Computed values

Crystal	Symmetry	Case	Functional	Surface energy [J/m2]
InGaS3	Cmc21	(010) face	r2SCAN+rVV10	0.13
TlCl3	P-62c	(11-21) surface	r2SCAN+rVV10	0.25
Ta6CN2	P-31m	(11-21) face	r²SCAN	2.73
MoB2P4	P63/mmc	(0001) face	r²SCAN	2.07